Simulation summary

Ba2AcBiO6 [#225] by HSE06 → calculated E_g^dir 4.22 eV, density ρ 7.49 g/cm^3, formation energy ΔE_cp relative to the most competing phases 52 meV/atom
Cs2MoO4 [P63mc] by PBE → density ρ 3.76 g/cm^3, formation energy ΔE_cp relative to the most competing phases 27 meV/atom, energy of cohesion 5.01 eV per atom [measured: Cs2MoO4 (orthorhombic, Pnma): density 4.38 g/cm³ (298 K)]
Ti3Ta2Ni2B11 [#44] by r²SCAN → enthalpy of formation -0.69 eV per atom
CaMn2Ge2 [#139] by r²SCAN → exothermicity of the N2 uptake reaction 1.59 eV per molecule, gravimetric N2 uptake in the first step 9.5 %